DFT results

BEEF-vdW predicts that a neutral Ge vacancy (8-fold site) in Ru3PtNi3Ge4 [P3m1] (33-atom cell) has a mean density of states in a window of roughly ±0.4 eV centred on E_F of 0.796 states/eV per atom.
HSE06+D3(BJ) predicts that Al substituting for Ti (AlTi) in ordered Zr0.5Ti0.5Se2 [P2/m] (substituted fraction x = 1/4) has a mean density of states in a window of roughly ±0.4 eV centred on E_F of 0.181 states/eV per atom.
r²SCAN gives Ga substituting for In (GaIn) (next to 4 N) in In3AlN3P [P3m1] (substituted fraction x = 1/12) a mean density of states in a window of roughly ±0.4 eV centred on E_F of 0.077 states/eV per atom.
r²SCAN predicts that UMo6S8 [R-3] has a mean density of states in a window of roughly ±0.4 eV centred on E_F of 0.427 states/eV per atom, a near-E_F spin polarization of 50.67 % and a max. atomic spin moment m_s of 2.390 μ_B.
r²SCAN gives Ge substituting for Si (GeSi) in Heusler MnCo2Si [Fm-3m] (substituted fraction x = 1/8) a mean density of states in a window of roughly ±0.4 eV centred on E_F of 0.314 states/eV per atom, a near-E_F spin polarization of 81.64 %, a cell spin magnetic moment of 40 μ_B and a max. atomic spin moment m_s of 3.199 μ_B.
HISS gives Zr substituting for Ti (next to 8 Ti and 4 Zn) in Ti4AuZn [P4/mmm] (1 in 16) a mean density of states in a window of roughly ±0.4 eV centred on E_F of 0.416 states/eV per atom.
PBEsol gives Nb substituting for Ga in FeCo2Ga [Fm-3m] (1 in 8) a mean density of states in a window of roughly ±0.4 eV centred on E_F of 0.609 states/eV per atom, a near-E_F spin polarization of -28.86 %, a cell spin magnetic moment of 41.12 μ_B and a max. atomic spin moment m_s of 2.836 μ_B.
PBEsol gives Cr substituting for Ti (CrTi) in γ-TiAl (substituted fraction x = 1/16) a mean density of states in a window of roughly ±0.4 eV centred on E_F of 0.871 states/eV per atom.